DFT results

BaAuGe [P2_13]; r2SCAN meta-GGA; magnetization M 0.00 μB/atom
MoTc3Al2B4 [Cmcm]; r2SCAN meta-GGA; volume 10.4 Å3/atom
InOI [Pmmn]; vdW-DF3-opt2; volume 24.3 Å3/atom
CaYPtSi3 [Imm2]; r2SCAN meta-GGA; volume 19.7 Å3/atom
LiCuBe [Imma]; DFT (PBE); formation energy per atom -0.03 eV/atom
SrSnS2 [Pm]; r²SCAN, averaged at 300 K; average effective mass of holes 0.11 m_e
K2Nb2Si3O12 [P2_13]; DFT (PBEsol); magnetization M 0.00 μB/atom
Na2HfF6 [P-31m], gap: HSE06, wavelength: 589, thickness: 500; r2SCAN meta-GGA; calculated Kane energy at the minimum direct band gap 1.96 eV
KNaSO4 [P3]; r2SCAN meta-GGA; formation energy per atom -2.00 eV/atom
NaCu2Se2 [P4_2/m], wavelength: 633, thickness: 10; r2SCAN meta-GGA; CIELAB chroma C*ab 3; solar absorptance of a flat surface 69 %; daylight transmittance at a film thickness of 10 nm 72 %; width of the spectral range with hyperbolic behavior 0.68 eV; difference in %R between polarizations (λ = 633 nm) 3 points
TcRu2RhB6 [P3m1]; r2SCAN meta-GGA; volume 9.5 Å3/atom
Th3Si(P2O7)4 [P1]; r2SCAN meta-GGA; mass per unit volume 4.09 g/cm3; cohesive energy (E_coh) 6.06 eV/atom
Lu4Pt3Si [Pmn2_1]; r2SCAN meta-GGA; volume 20.8 Å3/atom
SiOS [Cmc2_1]; r2SCAN meta-GGA; magnetization M 0.00 μB/atom
LaIn2I5 [Imm2]; r²SCAN+rVV10; magnetization M 0.00 μB/atom
PtGaGe [P4/nmm]; r2SCAN meta-GGA; mass per unit volume 10.49 g/cm3; formation energy with respect to competing phases 16 meV atom⁻¹; cohesive energy (E_coh) 4.60 eV/atom; DOS at the Fermi level 0.33 per eV per atom
PbGeCl2F2 [Cm]; r2SCAN meta-GGA; volume 20.5 Å3/atom
Hg4BClF3 [Pm]; r²SCAN+rVV10; volume 23.0 Å3/atom
Mg4SbS2Br [I-42m]; r²SCAN+rVV10; mass per unit volume 2.82 g/cm3; formation energy with respect to competing phases 163 meV atom⁻¹; cohesive energy (E_coh) 3.37 eV/atom
ScSCl [Pmmn]; r²SCAN+D4 (remark: without LO-TO splitting); top zone-centre optical mode 343 cm⁻¹
SbPO4 [P2_1/m]; r2SCAN meta-GGA; mass per unit volume 4.29 g/cm3; formation energy with respect to competing phases -71 meV atom⁻¹; cohesive energy (E_coh) 4.91 eV/atom [expt.: density = 4.45 g/cm³ (X-ray density)]
Ge2SeSF4 [Imm2]; r²SCAN+D4; mass per unit volume 3.82 g/cm3; formation energy with respect to competing phases 65 meV atom⁻¹
PtAu2Al6 [Immm]; r2SCAN meta-GGA; mass per unit volume 7.78 g/cm3; formation energy with respect to competing phases -4 meV atom⁻¹; cohesive energy (E_coh) 4.44 eV/atom; DOS at the Fermi level 0.32 per eV per atom
Ca2RuO4 [Cmce]; r2SCAN meta-GGA; calculated E_gap 0.00 eV